Simulation summary

Calculations on Mg<sub>Sc</sub> in NaScP<sub>2</sub>S<sub>6</sub> (space group Fdd2) (site fraction 1/4) with r²SCAN+D3(BJ)-ATM yield a substitutional energy of 3.4 eV.

With r²SCAN+SOC, we obtain for Ta substituting for Au in A15 V3Au (space group Pm-3n) (1 in 8) a substitutional energy of 0.1 eV.

Calculations on In<sub>Cu</sub> in 2H beta-CuCNS (site fraction 1/18) with PBEsol yield a substitutional energy of 1.0 eV.

With r2SCAN, we obtain for Rb substituting for K in KYRuH6 (space group F-43m) (1 in 8) a substitutional energy of 0.9 eV.

With r²SCAN+SOC, we obtain for Ge<sub>Sb</sub> in ordered InAs<sub>0.75</sub>Sb<sub>0.25</sub> (space group P1) (site fraction 1/4) (remark: doubtful: it includes the strain energy of another functional's geometry) a substitutional energy of 1.0 eV.

Calculations on Ni<sub>Fe</sub> in L12 FePd<sub>3</sub> (site fraction 1/8) with PBEsol (remark: doubtful) yield a substitutional energy of 0.4 eV.

Calculations on Pb<sub>Al</sub> in AlBiS<sub>2</sub> (space group C2/m) (site fraction 1/8) with rVV10 (remark: doubtful: it includes the strain energy of another functional's geometry) yield a substitutional energy of 3.2 eV.

Calculations on Ga substituting for V in Ta2VO6 (space group P42/mnm) (1 in 4) with r2SCAN (remark: not the ground state) yield a substitutional energy of 2.6 eV.

With r²SCAN+D3(BJ), we obtain for Cd<sub>In</sub> in MgAuIn (space group F-43m) (site fraction 1/16) (remark: doubtful) a substitutional energy of 0.4 eV.

With r2SCAN, we obtain for Re substituting for Al in B2 RuAl (space group Pm-3m) (1 in 16) a substitutional energy of 0.9 eV.

Calculations on Zn<sub>Al</sub> (next to 2 Al and 10 Ni) in Ni<sub>13</sub>Al<sub>3</sub> (space group Amm2) (site fraction 1/6) with PBEsol yield a substitutional energy of 1.0 eV.

With PET-MAD-S 1.6 (machine-learned potential), we obtain for Pb<sub>Mg</sub> in ordered Mg<sub>0.5</sub>Zn<sub>0.5</sub>Sc<sub>2</sub>Ag (space group R-3m) (site fraction 1/4) a substitutional energy of -0.9 eV.

Calculations on Sb<sub>Ge</sub> (site 2 of 3) in ordered NbWGe<sub>1.5</sub>Si<sub>2.5</sub> (space group Pmm2) (site fraction 1/6) with PBEsol yield a substitutional energy of 1.0 eV.

Calculations on Ge<sub>Co</sub> in Co<sub>2</sub>AlSi<sub>2</sub> (space group P-3m1) (site fraction 1/12) with r2SCAN yield a substitutional energy of 3.2 eV.

With r2SCAN, we obtain for Li<sub>Al</sub> (6-fold site) in Cu<sub>2</sub>Al<sub>3</sub> (space group P-3m1) (site fraction 1/18) (remark: doubtful) a substitutional energy of -0.6 eV.

With r2SCAN, we obtain for Ge substituting for Ga in TiNbMoGa (space group P4mm) (1 in 8) a substitutional energy of -0.1 eV.

With HSE06, we obtain for As<sub>Si</sub> (site 2 of 3) in ordered Ge<sub>0.4</sub>Si<sub>0.6</sub> (space group I-4m2) (site fraction 1/18) (remark: doubtful: it includes the strain energy of another functional's geometry) a substitutional energy of 0.7 eV.

With PET-OMAD-S (machine-learned potential), we obtain for Pd<sub>Hf</sub> in rock salt hafnium carbide (site fraction 1/16) a substitutional energy of 5.3 eV.

Calculations on Si<sub>Ge</sub> in Sc<sub>3</sub>NiGa<sub>3</sub>Ge<sub>2</sub> (space group P31m) (site fraction 1/6) with r2SCAN yield a substitutional energy of 0.1 eV.

With r²SCAN+rVV10, we obtain for Pt substituting for Ni in Ni3In (space group P63/mmc) (1 in 18) (remark: doubtful: it includes the strain energy of another functional's geometry) a substitutional energy of -0.5 eV.

Calculations on Cr<sub>Cd</sub> in zinc blende cadmium sulphide (site fraction 1/16) with r²SCAN+rVV10 (remark: doubtful: the run may have ended in a false, metastable or unconverged electronic or spin state) yield a substitutional energy of 0.8 eV.

Calculations on Pd<sub>Au</sub> (site 4 of 4) in Ca<sub>3</sub>Au<sub>8</sub>Si<sub>3</sub> (space group P-1) (site fraction 1/16) with PBEsol yield a substitutional energy of -0.7 eV.

Calculations on Cl<sub>Te</sub> in Y<sub>4</sub>As<sub>3</sub>Te (space group P6<sub>3</sub>/mmc) (site fraction 1/6) with PBEsol yield a substitutional energy of 0.1 eV.

Calculations on Pb<sub>Sb</sub> in Ca<sub>6</sub>NiSb<sub>2</sub> (space group P-62m) (site fraction 1/12) with HSE06 yield a substitutional energy of 1.4 eV.

With rev-vdW-DF2, we obtain for Re substituting for Si in Co2HfSi2 (space group I4/mmm) (1 in 10) (remark: doubtful: it includes the strain energy of another functional's geometry) a substitutional energy of 3.1 eV.

With r2SCAN, we obtain for S_P (6-fold site) in KZn4P3 (space group R-3m, #166) (1 out of 12) a substitutional energy of -0.1 eV.

Calculations on Cu substituting for Ga in Ba3Ga2Si4 (space group C2/m) (1 in 6) with r2SCAN yield a substitutional energy of -0.1 eV.

With PBEsol, we obtain for In<sub>Ge</sub> in Hf<sub>5</sub>Ge<sub>3</sub> (space group P6<sub>3</sub>/mcm) (site fraction 1/12) a substitutional energy of 1.7 eV.

With PBEsol, we obtain for Au substituting for Ge (site 1 of 2) in Ge (space group P43212) (1 in 48) a substitutional energy of 1.0 eV.

Calculations on As<sub>S</sub> (site 2 of 4) in ordered Hf<sub>0.5</sub>Ti<sub>0.5</sub>SSe (space group P3m1) (site fraction 1/12) with GAM (remark: doubtful: it includes the strain energy of another functional's geometry) yield a substitutional energy of 2.6 eV.

Calculations on Cd substituting for Mg (site 1 of 2) in MgHgS2 (space group P1) (1 in 8) with r²SCAN+SOC (remark: doubtful: it includes the strain energy of another functional's geometry) yield a substitutional energy of 1.7 eV.

Calculations on Si substituting for P in Zn2Sn2PAs3 (space group C2) (1 in 4) with r2SCAN yield a substitutional energy of 1.5 eV.